| Formula | Symmetry | System | Theory | Remark | CBM effective mass [m_0] |
|---|---|---|---|---|---|
| YInN2 | P4/nmm | - | WC | - | 0.27 |
| KCdCO3F | No. 187 | - | vdW-DF-cx | - | 0.41 |
| CaH2O2 | P-3m1 | -0.75% biaxial strain in the (0001) plane | PBE+D3(BJ) | - | 0.48 |
| Al3As2Sb | No. 156 | - | PBEsol | doubtful | 0.10 |